{"formula": "tetragonal BeCdGe₂As₄", "sg": "I4̄", "xc": "r2SCAN", "optical dielectric constant calculated with r2SCAN": 12.86}